Simulation summary

Within r²SCAN, NiSi<sub>3</sub> (space group Pm-3m) is found to have a density of 4.27 g/cc, an energy relative to the most stable decomposition products of 199 meV per atom, a cohesive energy of 4.73 eV/atom and an electronic DOS g(E<sub>F</sub>) of 0.39 per eV per atom.
AlGaK<sub>2</sub>Pt<sub>4</sub> (space group I-4) was studied in r²SCAN, where its density equals 9.20 g/cc, its cohesive energy equals 3.95 eV/atom and its electronic DOS g(E<sub>F</sub>) equals 0.252 per eV per atom.
Ba3SrY2Sb2O12 (space group R3) was studied in HSE06, where its density equals 6.30 g/cc and its energy relative to the most stable decomposition products equals 9 meV per atom.
MnAl2Sn (space group P1) was studied in r²SCAN, where its density equals 4.80 g/cc, its energy relative to the most stable decomposition products equals 49 meV per atom, its cohesive energy equals 3.57 eV/atom and its electronic DOS g(E<sub>F</sub>) equals 0.30 per eV per atom.
Within r²SCAN, Ca<sub>3</sub>CrO<sub>4</sub> (space group Pmmm) is found to have a density of 3.75 g/cc and a cohesive energy of 5.51 eV/atom.
Within r²SCAN, Cr<sub>3</sub>NZn<sub>2</sub> (space group P4<sub>1</sub>32) is found to have a density of 6.91 g/cc, an energy relative to the most stable decomposition products of 75 meV per atom, a cohesive energy of 3.30 eV/atom and an electronic DOS g(E<sub>F</sub>) of 0.28 per eV per atom.
Within r2SCAN+rVV10, BaAuGaSe3 (space group P4cc) is found to have a density of 6.66 g/cc, an energy relative to the most stable decomposition products of 12 meV per atom and a cohesive energy of 4.01 eV/atom.
Within r²SCAN, Mn3RhH (space group P-4m2) is found to have a density of 7.64 g/cc, an energy relative to the most stable decomposition products of 50 meV per atom, a cohesive energy of 3.71 eV/atom and an electronic DOS g(E<sub>F</sub>) of 0.49 per eV per atom.
Cl<sub>4</sub>Cu<sub>3</sub>Te<sub>4</sub> (space group Cmce) was studied in optB86b-vdW, where its density equals 4.92 g/cc and its energy relative to the most stable decomposition products equals 39 meV per atom.
CoLaO<sub>3</sub> (space group R-3c) was studied in r2SCAN+U, where its density equals 7.32 g/cc and its energy relative to the most stable decomposition products equals -27 meV per atom. In the lab, CoLaO3 (R-3c) shows a density of 7280 kg/m³ (298 K, from lattice constants).
half-Heusler TiPtGe (space group F-43m) was studied in r²SCAN, where its density equals 9.97 g/cc, its energy relative to the most stable decomposition products equals -235 meV per atom and its cohesive energy equals 5.71 eV/atom.
Within r2SCAN+U, CuFeO<sub>6</sub>Sc<sub>2</sub> (space group C2/m) is found to have a density of 4.64 g/cc and an energy relative to the most stable decomposition products of 11 meV per atom.
Cr<sub>2</sub>Mg<sub>2</sub>S<sub>5</sub> (space group C2/m) was studied in r2SCAN+rVV10, where its density equals 3.24 g/cc, its energy relative to the most stable decomposition products equals 54 meV per atom and its cohesive energy equals 4.24 eV/atom.
Within r²SCAN, rock-salt TaC (space group Fm-3m) is found to have a density of 14.43 g/cc, a cohesive energy of 8.47 eV/atom and an electronic DOS g(E<sub>F</sub>) of 0.299 per eV per atom. In the lab, it shows a density of 14.5 g/cm³ (cubic, 293 K) and a cohesive energy of 8.48 eV per atom.
Within r²SCAN, NiTiW<sub>2</sub> (space group P2<sub>1</sub>/m) is found to have a density of 13.51 g/cc, an energy relative to the most stable decomposition products of 24 meV per atom, a cohesive energy of 6.51 eV/atom and an electronic DOS g(E<sub>F</sub>) of 0.45 per eV per atom.
Within GGA-PBEsol, spinel Dy<sub>2</sub>MgS<sub>4</sub> is found to have a density of 4.70 g/cc and an energy relative to the most stable decomposition products of 61 meV per atom. In experiments on Dy2MgS4 (MnY2S4 type, Cmc21), the density is 5.26 g/cm³ (X-ray).